DFT (r2SCAN) run on VCoB3 (Cmcm) finished: square root of the per-axis mean-square displacement (MSD) of V at 298 K = 0.047 angstrom, square root of the per-axis mean-square displacement (MSD) of Co at 298 K = 0.052 angstrom, square root of the per-axis mean-square displacement (MSD) of B at 298 K = 0.058 angstrom
DFT (r2SCAN) run on BaNd2Sc2O7 (P4_2/mnm, tetragonal) finished: square root of the per-axis mean-square displacement (MSD) of Ba at 298 K = 0.083 angstrom, square root of the per-axis mean-square displacement (MSD) of Nd at 298 K = 0.065 angstrom, square root of the per-axis mean-square displacement (MSD) of Sc at 298 K = 0.062 angstrom, square root of the per-axis mean-square displacement (MSD) of O at 298 K = 0.085 angstrom
DFT (r2SCAN) run on CaAg2F8 (P4/mcc) finished: square root of the per-axis mean-square displacement (MSD) of Ag at 298 K = 0.110 angstrom, square root of the per-axis mean-square displacement (MSD) of Ca at 298 K = 0.109 angstrom, square root of the per-axis mean-square displacement (MSD) of F at 298 K = 0.160 angstrom
DFT (r2SCAN) run on α-cesium hydrogen difluoride (I4/mcm, tetragonal) finished: square root of the per-axis mean-square displacement (MSD) of Cs at 298 K = 0.172 angstrom, square root of the per-axis mean-square displacement (MSD) of H at 298 K = 0.196 angstrom, square root of the per-axis mean-square displacement (MSD) of F at 298 K = 0.201 angstrom
DFT (r2SCAN) run on BaNd2PtO5 (P4/mbm, tetragonal) finished: square root of the per-axis mean-square displacement (MSD) of Ba at 298 K = 0.096 angstrom, square root of the per-axis mean-square displacement (MSD) of Nd at 298 K = 0.066 angstrom, square root of the per-axis mean-square displacement (MSD) of Pt at 298 K = 0.060 angstrom, square root of the per-axis mean-square displacement (MSD) of O at 298 K = 0.094 angstrom
r²SCAN+rVV10 run on AgAlTeSe (Cc, monoclinic) finished: square root of the per-axis mean-square displacement (MSD) of Ag at 298 K = 0.179 angstrom, square root of the per-axis mean-square displacement (MSD) of Al at 298 K = 0.119 angstrom, square root of the per-axis mean-square displacement (MSD) of Te at 298 K = 0.127 angstrom, square root of the per-axis mean-square displacement (MSD) of Se at 298 K = 0.127 angstrom
DFT (r2SCAN) run on wurtzite-stannite Cu2MgSiSe4 finished: square root of the per-axis mean-square displacement (MSD) of Cu at 298 K = 0.133 angstrom, square root of the per-axis mean-square displacement (MSD) of Mg at 298 K = 0.124 angstrom, square root of the per-axis mean-square displacement (MSD) of Si at 298 K = 0.093 angstrom, square root of the per-axis mean-square displacement (MSD) of Se at 298 K = 0.102 angstrom
DFT (r2SCAN) run on LiMoRuGa (F-43m, cubic) finished: square root of the per-axis mean-square displacement (MSD) of Li at 298 K = 0.096 angstrom, square root of the per-axis mean-square displacement (MSD) of Mo at 298 K = 0.057 angstrom, square root of the per-axis mean-square displacement (MSD) of Ru at 298 K = 0.059 angstrom, square root of the per-axis mean-square displacement (MSD) of Ga at 298 K = 0.070 angstrom
r²SCAN+rVV10 run on BaSrAgSb (F-43m, cubic) finished: square root of the per-axis mean-square displacement (MSD) of Ba at 298 K = 0.118 angstrom, square root of the per-axis mean-square displacement (MSD) of Sr at 298 K = 0.124 angstrom, square root of the per-axis mean-square displacement (MSD) of Ag at 298 K = 0.172 angstrom, square root of the per-axis mean-square displacement (MSD) of Sb at 298 K = 0.114 angstrom
DFT (r2SCAN) run on Li2Mg2Si4O11 (P-1, triclinic) finished: square root of the per-axis mean-square displacement (MSD) of Li at 298 K = 0.146 angstrom, square root of the per-axis mean-square displacement (MSD) of Mg at 298 K = 0.083 angstrom, square root of the per-axis mean-square displacement (MSD) of Si at 298 K = 0.068 angstrom, square root of the per-axis mean-square displacement (MSD) of O at 298 K = 0.090 angstrom
r²SCAN+U run on Ruddlesden-Popper Sr3Fe2O6 (I4/mmm) finished: square root of the per-axis mean-square displacement (MSD) of Sr at 298 K = 0.078 angstrom, square root of the per-axis mean-square displacement (MSD) of Fe at 298 K = 0.065 angstrom, square root of the per-axis mean-square displacement (MSD) of O at 298 K = 0.091 angstrom
r²SCAN+U run on spinel cobalt ferrite (Fd-3m, cubic) finished: square root of the per-axis mean-square displacement (MSD) of Co at 298 K = 0.070 angstrom, square root of the per-axis mean-square displacement (MSD) of Fe at 298 K = 0.068 angstrom, square root of the per-axis mean-square displacement (MSD) of O at 298 K = 0.071 angstrom
r²SCAN+U run on copper chromite (CuCr2O4) (I4_1/amd, tetragonal) finished: square root of the per-axis mean-square displacement (MSD) of Cu at 298 K = 0.103 angstrom, square root of the per-axis mean-square displacement (MSD) of Cr at 298 K = 0.058 angstrom, square root of the per-axis mean-square displacement (MSD) of O at 298 K = 0.067 angstrom
r²SCAN+rVV10 run on Cu2BeSiTe4 (I-42m, tetragonal) finished: square root of the per-axis mean-square displacement (MSD) of Cu at 298 K = 0.117 angstrom, square root of the per-axis mean-square displacement (MSD) of Be at 298 K = 0.112 angstrom, square root of the per-axis mean-square displacement (MSD) of Si at 298 K = 0.094 angstrom, square root of the per-axis mean-square displacement (MSD) of Te at 298 K = 0.094 angstrom
r²SCAN+U run on CaV2O4 (P2_1/c, monoclinic) finished: square root of the per-axis mean-square displacement (MSD) of Ca at 298 K = 0.069 angstrom, square root of the per-axis mean-square displacement (MSD) of V at 298 K = 0.057 angstrom, square root of the per-axis mean-square displacement (MSD) of O at 298 K = 0.068 angstrom
r²SCAN+U+rVV10 run on CoTeO4 (P2/m, monoclinic) finished: square root of the per-axis mean-square displacement (MSD) of Co at 298 K = 0.098 angstrom, square root of the per-axis mean-square displacement (MSD) of Te at 298 K = 0.077 angstrom, square root of the per-axis mean-square displacement (MSD) of O at 298 K = 0.091 angstrom
DFT (r2SCAN) run on Nb4Co5Bi5 (I-4, tetragonal) finished: square root of the per-axis mean-square displacement (MSD) of Nb at 298 K = 0.064 angstrom, square root of the per-axis mean-square displacement (MSD) of Co at 298 K = 0.067 angstrom, square root of the per-axis mean-square displacement (MSD) of Bi at 298 K = 0.069 angstrom
DFT (r2SCAN) run on melilite-type Y2Be2SiO7 finished: square root of the per-axis mean-square displacement (MSD) of Y at 298 K = 0.062 angstrom, square root of the per-axis mean-square displacement (MSD) of Be at 298 K = 0.069 angstrom, square root of the per-axis mean-square displacement (MSD) of Si at 298 K = 0.056 angstrom, square root of the per-axis mean-square displacement (MSD) of O at 298 K = 0.071 angstrom
DFT (r2SCAN) run on ordered CuGa0.5Al0.5Se2 (I-4, tetragonal) finished: square root of the per-axis mean-square displacement (MSD) of Cu at 298 K = 0.127 angstrom, square root of the per-axis mean-square displacement (MSD) of Ga at 298 K = 0.097 angstrom, square root of the per-axis mean-square displacement (MSD) of Al at 298 K = 0.096 angstrom, square root of the per-axis mean-square displacement (MSD) of Se at 298 K = 0.094 angstrom
DFT (r2SCAN) run on Cr3Pt (Pm-3n) finished: square root of the per-axis mean-square displacement (MSD) of Cr at 298 K = 0.067 angstrom, square root of the per-axis mean-square displacement (MSD) of Pt at 298 K = 0.064 angstrom
DFT (r2SCAN) run on Zr4Al3 (P6/mmm, hexagonal) finished: square root of the per-axis mean-square displacement (MSD) of Zr at 298 K = 0.066 angstrom, square root of the per-axis mean-square displacement (MSD) of Al at 298 K = 0.075 angstrom
DFT (r2SCAN) run on Sm2SnS5 (Pbam, orthorhombic) finished: square root of the per-axis mean-square displacement (MSD) of Sm at 298 K = 0.083 angstrom, square root of the per-axis mean-square displacement (MSD) of Sn at 298 K = 0.081 angstrom, square root of the per-axis mean-square displacement (MSD) of S at 298 K = 0.085 angstrom
DFT (r2SCAN) run on PdSnF6 (R-3) finished: square root of the per-axis mean-square displacement (MSD) of Pd at 298 K = 0.093 angstrom, square root of the per-axis mean-square displacement (MSD) of Sn at 298 K = 0.089 angstrom, square root of the per-axis mean-square displacement (MSD) of F at 298 K = 0.127 angstrom
r²SCAN+U run on MnSc2VO6 (P1, triclinic) finished: square root of the per-axis mean-square displacement (MSD) of Mn at 298 K = 0.077 angstrom, square root of the per-axis mean-square displacement (MSD) of Sc at 298 K = 0.068 angstrom, square root of the per-axis mean-square displacement (MSD) of V at 298 K = 0.063 angstrom, square root of the per-axis mean-square displacement (MSD) of O at 298 K = 0.076 angstrom
DFT (r2SCAN) run on chalcopyrite-type CuPN2 finished: square root of the per-axis mean-square displacement (MSD) of Cu at 298 K = 0.091 angstrom, square root of the per-axis mean-square displacement (MSD) of P at 298 K = 0.052 angstrom, square root of the per-axis mean-square displacement (MSD) of N at 298 K = 0.063 angstrom
DFT (r2SCAN) run on Sr3MnN3 (Cmcm, orthorhombic) finished: square root of the per-axis mean-square displacement (MSD) of Sr at 298 K = 0.089 angstrom, square root of the per-axis mean-square displacement (MSD) of Mn at 298 K = 0.074 angstrom, square root of the per-axis mean-square displacement (MSD) of N at 298 K = 0.094 angstrom
DFT (r2SCAN) run on LaCu3S3 (R-3) finished: square root of the per-axis mean-square displacement (MSD) of La at 298 K = 0.085 angstrom, square root of the per-axis mean-square displacement (MSD) of Cu at 298 K = 0.125 angstrom, square root of the per-axis mean-square displacement (MSD) of S at 298 K = 0.092 angstrom
DFT (r2SCAN) run on antiperovskite Co3CuN finished: square root of the per-axis mean-square displacement (MSD) of Co at 298 K = 0.068 angstrom, square root of the per-axis mean-square displacement (MSD) of Cu at 298 K = 0.078 angstrom, square root of the per-axis mean-square displacement (MSD) of N at 298 K = 0.061 angstrom
DFT (r2SCAN) run on half-Heusler lithium zinc arsenide (F-43m, cubic) finished: square root of the per-axis mean-square displacement (MSD) of Li at 298 K = 0.124 angstrom, square root of the per-axis mean-square displacement (MSD) of Zn at 298 K = 0.098 angstrom, square root of the per-axis mean-square displacement (MSD) of As at 298 K = 0.082 angstrom
DFT (r2SCAN) run on MgP6N12H4 (Cmce, orthorhombic) finished: square root of the per-axis mean-square displacement (MSD) of Mg at 298 K = 0.082 angstrom, square root of the per-axis mean-square displacement (MSD) of P at 298 K = 0.057 angstrom, square root of the per-axis mean-square displacement (MSD) of N at 298 K = 0.073 angstrom, square root of the per-axis mean-square displacement (MSD) of H at 298 K = 0.155 angstrom
r²SCAN+rVV10 run on CrSbSe4 (C2/m) finished: square root of the per-axis mean-square displacement (MSD) of Cr at 298 K = 0.090 angstrom, square root of the per-axis mean-square displacement (MSD) of Sb at 298 K = 0.096 angstrom, square root of the per-axis mean-square displacement (MSD) of Se at 298 K = 0.097 angstrom
DFT (r2SCAN) run on BaHf2O5 (C2/m, monoclinic) finished: square root of the per-axis mean-square displacement (MSD) of Ba at 298 K = 0.104 angstrom, square root of the per-axis mean-square displacement (MSD) of Hf at 298 K = 0.063 angstrom, square root of the per-axis mean-square displacement (MSD) of O at 298 K = 0.093 angstrom